Computed values

Compound; System; Theory; Remark; Result
β-Si3N4(0001) surface terminated with 6.0 NH2 and 6.0 NH per nm²; "band of the rock of CH3 bonded to N (mixed with the antisymmetric Hf-N stretch of N bonded to two C and Hf; the 3rd highest in wavenumber of 3 such; 2 modes per cell) at the reacting site after the step N-H* + Hf(NMe2)4 → N-Hf(NMe2)3* + HNMe2, 1.5 nm² cell"; r2SCAN+rVV10; the product may have lower forms; contribution of the assigned motion to the band 33 %
amorphous InGaZnO4 of low density (5.53 g/cm³); "In atom (bonded to 5 O; to 6 O without the defect; 2.29 Å from the defect) at an O vacancy (charge 0; the missing O was bonded to 3 In; nearest metals In at 1.8 Å, In at 2.3 Å, In at 2.3 Å, Ga at 3.6 Å and Zn at 3.6 Å)"; DFT (r2SCAN); "such values missed their lab check, which had only other elements; a learned potential made the glass"; "QCC C_Q for In-115 169 MHz; asymmetry parameter η of the electric field gradient tensor 0.52"